DFT results

CaSiSeO6 in P312 by r2SCAN (remark: doubtful) → hole effective mass mh* harmonically averaged over directions 4.802 m_e
tetragonal BaWO4, shear strain of +2.25% between the [001] and [110] directions by optB88-vdW (remark: doubtful) → hole effective mass mh* harmonically averaged over directions 3.220 m_e
CuScSe2 in P3m1 by TASK → hole effective mass mh* harmonically averaged over directions 0.416 m_e
AuTlI4 in C2/m by rev-vdW-DF2 (remark: doubtful: the gap is so narrow that the bands may be inverted) → hole effective mass mh* harmonically averaged over directions 0.522 m_e